According to r2SCAN+rVV10, Pt1 Rh1 Te3 in R3̄m has a wavelength (dip in reflectance) of 690 nm and a reflectance (dip in reflectance) of 54 %.
At the DFT (r2SCAN) level, Au2 Ga1 In1 La1 in P4/nmm shows a wavelength (dip in reflectance) of 440 nm and a reflectance (dip in reflectance) of 42 %.
According to DFT (r2SCAN), Cd1 Rh2 Sr2 in Immm has a wavelength (dip in reflectance) of 450 nm and a reflectance (dip in reflectance) of 46 %.
At the DFT (r2SCAN) level, Mg5Ga6 in P63/mcm shows a wavelength (dip in reflectance) of 670 nm and a reflectance (dip in reflectance) of 71 %.
According to DFT (r2SCAN), P2 S3 Sc6 in C2/m has a wavelength (dip in reflectance) of 470 nm and a reflectance (dip in reflectance) of 25 %.
According to DFT (r2SCAN), Al2 Ca2 Zn15 in R3̄m has a wavelength (dip in reflectance) of 690 nm and a reflectance (dip in reflectance) of 66 %.
According to DFT (r2SCAN), TiAu4Al in Cmmm has a wavelength (dip in reflectance) of 480 nm and a reflectance (dip in reflectance) of 46 %.
At the DFT (r2SCAN) level, ordered NiSb₀.₅As₀.₅ in Pbcm shows a wavelength (dip in reflectance) of 420 nm and a reflectance (dip in reflectance) of 33 %.